With DFT (r2SCAN), we obtain for trigonal ordered Hf0.75Ti0.25P (P3m1) a width of hyperbolic range of 0.00 eV and a mean interband ε2 from 800 to 2500 nm of 36.